Compound; Case; Functional; Remark; Lower limit of log10 of the uptake rate on Cu(111) over that on SiO2 (150 °C); Lower limit of log10 of the uptake rate on Cu(111) over that on SiO2 (250 °C); Upper limit of log10 of the uptake rate on Cu(111) over that on SiO2 (150 °C); Upper limit of log10 of the uptake rate on Cu(111) over that on SiO2 (250 °C)
clean (111) surface of copper in comparison with amorphous SiO2 bearing 4.1 OH per square nanometer; initial uptake of bis(cyclopentadienyl)dihydridomolybdenum with no inhibitor, precursor at 10 Pa; transition-state theory on optB88-vdW//r2SCAN+rVV10 (no better than guessing on published processes); "r2SCAN+rVV10 missed its lab check on sticking probabilities; first steps on ideal surfaces, not a film's selectivity; one patch of a glass that a learned potential made; the limits are for a further step that takes 1 s or no time; the slab has a lower form; this approach missed its lab check on selectivity; uptake on Cu(111) may be too high; uptake on SiO2 may be too high"; 0.0; 1.1; 2.9; 3.2